{"compound": "amorphous InGaZnO4 with 6.9 OH/nm²", "system": "band of the rock of CH3 bonded to C (mixed with the rock of CH2 bonded to C and N; the higher in wavenumber of 2 such; one mode per cell) at the reacting site before the step O-H* + O-SiH2(NEt2)* → (O)2SiH2* + HNEt2 (earlier: SiH2(NEt2)2 binds at O-H and loses NEt2 as HNEt2), 1.2 nm² surface cell", "method": "DFT-PBEsol", "remark": "not checked against measurements; one small patch, and a learned potential made the glass; rough, from few k-points", "per-cell infrared absorption intensity summed over x and y in the surface plane [km/mol]": 5.2}
{"compound": "hydroxylated monoclinic HfO2(-111), with 2.3 terminal OH and 2.3 bridging OH per nm²", "system": "reaction O-H* + CoCp2 → O-Co(C5H5)* + CpH (first ligand exchange), 1.31 nm² cell", "method": "r2SCAN+rVV10", "remark": "its electronic state is in doubt", "zero-point energy correction to the reaction energy from the separated reactants to the separated products [eV]": -0.03}
{"compound": "GaN (gallium nitride)", "system": "B_Ga–P_N pair, charge 0, Cs symmetry, atom: the defect's B, with 3 N and 1 P as neighbours", "method": "DFT-r2SCAN", "maximum eigenvalue of the atom's 3×3 on-site Hessian block (all other atoms frozen) [eV/Å²]": 23.0, "on-site force constant along the intermediate principal axis (all other atoms fixed) [eV/Å²]": 15.3, "self-force constant along the softest principal axis with the rest of the lattice frozen [eV/Å²]": 14.6}
{"compound": "amorphous ternary oxide containing indium and zinc in a mole ratio of 1 to 2", "system": "In atom (bonded to 6 O; 3.70 Å from the defect) at an O vacancy holding two H (charge +2; as one H on metal and a hydroxyl; the missing O was bonded to 1 In and 3 Zn; nearest metals Zn at 1.7 Å, In at 1.9 Å, Zn at 2.2 Å, Zn at 2.7 Å and In at 3.3 Å)", "method": "LAK on r2SCAN geometries", "remark": "such values missed their lab check, which had only other elements; a learned potential made the glass; the sign means little, as η is near 1", "¹¹⁵In quadrupolar coupling constant C_Q [MHz]": -101}
{"compound": "theta-Al2O3", "space_group": "C2/m", "system": "vacancy of Al next to interstitial H, charge 0, spin 1, on the Al site with 4 O at a mean 1.77 Å, about C1 symmetry, nucleus: Al with 6 O at 1.81 to 1.97 Å, part of the defect, 3.53 Å from the atom with the most spin", "method": "DD-PBE0 on HSE06 geometries", "²⁷Al quadrupolar coupling constant [MHz]": 5.69, "site spin magnetisation (Voronoi-cell integration) [electrons]": -0.011}
{"compound": "bare Co(0001) slab", "system": "surface Co atom (bonded to 9 Co, and to Zn of the adsorbate; level with the adsorbate-free surface's top heavy atom; one of 3 alike) beside the adsorbed product of the step ZnEt* → Zn* + Et* (earlier: ZnEt2 dissociates at its bond to Et), θ = 1.19 nm⁻²", "method": "r2SCAN+rVV10", "remark": "the product may have lower forms", "smallest bond length d(Co–Co) [angstrom]": 2.39, "longest Co–Co bond length [angstrom]": 2.51, "substrate–adsorbate bond distance d(Co–Zn) [angstrom]": 2.44}
{"compound": "CdTe (cadmium telluride)", "system": "Ag_Cd–In_Cd pair, charge 0, atom: In with 4 Te at 2.80 to 2.84 Å, part of the defect", "method": "HSE06 ΔSCF on r2SCAN geometries", "remark": "such values missed their lab check, which had only other elements", "In 3d core-level binding energy shift relative to substitutional In on the Cd site in charge state +1 [eV]": -0.32}
{"compound": "gas-phase silylation Mo((CH3)3CN)2Cl2 + SiH4 → Mo((CH3)3CN)2(SiH3)Cl + HCl", "method": "ωB97X-D3(BJ)", "length of the reacting Mo–Cl bond in the first reactant [angstrom]": 2.29, "Mo-Cl Mayer BO (reacting bond, reactant 1)": 0.93, "q_Hirshfeld(Mo) in the first reactant [e]": 0.70, "length of the reacting H–Si bond in the second reactant [angstrom]": 1.48, "H-Si Mayer BO (reacting bond, reactant 2)": 0.96}
{"compound": "gas-phase ion-pair formation e⁻ + TiCl(NMe2)2 → TiCl(NMe2)⁻ + NMe2⁺ (rearranged) + e⁻", "method": "PBE0-D3(BJ)//ωB97X-D3(BJ)", "remark": "not checked against measurements; a ground state's spin is unsure", "thermodynamic energy threshold E_thr at 0 K [eV]": 8.74}
{"compound": "β-Si3N4(0001) with 6.0 OH/nm² and 6.0 NH/nm²", "system": "band of the bend of OH bonded to Si (3 modes per cell) at the reacting site before the step O-H* + HfCl4 → O-HfCl3* + HCl, 1.5 nm² surface cell", "method": "rev-vdW-DF2", "remark": "such values missed their lab check in r2SCAN+rVV10", "intensity-weighted mean harmonic frequency [1/cm]": 984}
{"compound": "bilayer of MoSiGeN4 (N-Si-N-Mo-N-Ge-N from the bottom) on MoSi2N4 in AbBcBbA CbBaBbC stacking", "system": "stacking written from the bottom layer up, anion sites capitalized, lattice mismatch fully accommodated by strain", "method": "r2SCAN+rVV10", "remark": "not checked against measurements", "VBM at Γ relative to the vacuum level above [eV]": -5.919, "layer-resolved VBM weight (layer 1, numbered bottom to top) [%]": 35, "layer-resolved VBM weight (layer 2, numbered bottom to top) [%]": 65, "K-point conduction-band minimum (CBM) measured from the upper-surface vacuum level [eV]": -4.260, "layer 1 character of the conduction-band minimum (bottom layer = 1) [%]": 0.00, "layer 2 character of the conduction-band minimum (bottom layer = 1) [%]": 100}
{"compound": "gas-phase oxygen atom transfer reaction Ru(CO)3 + N2O → RuO(CO)3 + N2", "method": "ωB97X-D3(BJ)", "entropy change of the reaction at 298 K and 1 bar [J/(mol K)]": -5.9, "ΔZPE_rxn [kJ/mol]": -6.5}